Computed values

formula & case & theory & ⁶⁹Ga quadrupole coupling constant [MHz] & spin-up minus spin-down electron count in the atom's Voronoi cell [electrons] \\
\hline
GaN & Ga-on-N antisite defect (Ga_N), charge +1, spin 3/2, about C3v symmetry, nucleus: Ga with 4 N at 1.92 to 1.96 Å, 4.94 Å from the atom with the most spin, mean of 3 alike & PBEsol on HSE06 geometries & -10.4 & 0.009 \\